First-principles data

[HSE06 hybrid DFT] zinc-blende Si0.5Ge0.5 (space group #216), complex formed by a P-for-Si substitution and a H interstitial defect, an ordered alloy, charge +1, spin 1/2, about C3v symmetry, nucleus: Ge with 4 Si at 2.39 to 2.40 Å, 3.62 Å from the atom with the most spin, mean of 3 alike (remark: this charge is never the stable one; the isotropic part lacks core polarization): a_iso(⁷³Ge) = -11.7 MHz, ⁷³Ge dipolar hyperfine constant T (A∥ = a_iso + 2T) = -0.99 MHz